Computed values

With DFT-PBE, we obtain for hexagonal MoSb (P-6m2) an enthalpy of formation of 0.25 eV per atom.
Calculations on MgZnO2 (R3m) with WC (remark: doubtful: it includes the strain energy of another functional's geometry) yield an enthalpy of formation of -2.04 eV per atom.
Calculations on tetragonal Hf2BiLiO6 (P4/mmm) with WC (remark: doubtful: it includes the strain energy of another functional's geometry) yield an enthalpy of formation of -2.64 eV per atom.
Calculations on a two-dimensional structure of Sn2Zr2Te3Se5 with PET-OMat-S (machine-learned potential) yield an enthalpy of formation of -0.67 eV per atom.